compound; symmetry; case; theory; result
CaYSc₂Se₄; P2/m; neutral antisite Y on the Ca sublattice (Y_Ca), supercell size: 32 atoms; DFT (PBEsol); N(E) within ~0.4 eV of EF 0.508 states/eV per atom
Ca2Pt3AlGe4; P-4m2; neutral H interstitial, 30-atom cell; hybrid DFT (HSE06); N(E) within ~0.4 eV of EF 0.296 states/eV per atom
Mg₂Zn₄S₅Se; Cm; neutral antisite Zn on the Mg sublattice (Zn_Mg) (site 2 of 2), 36-atom supercell, elemental reference states; MACE-MPA-0+D3(BJ) (machine-learned potential); defect formation enthalpy ΔHf 1.3 eV
Ru₅Al₆; C2/m; neutral missing Ru atom (V_Ru) (site 3 of 3), Al-rich environment, 33 atoms per supercell; MACE-MPA-0 (machine-learned potential); defect formation enthalpy ΔHf 0.4 eV